Compound; Case; Method; Remark; Segregation energy from a substitutional site in bulk RhAl (negative if bound) [eV]
Al-substituting P at the [001] symmetric tilt Σ5 (310) grain boundary in CsCl-type RhAl; substituting on the most open Al site, one solute atom per 0.84 nm²; r2SCAN; not checked against measurements; -0.89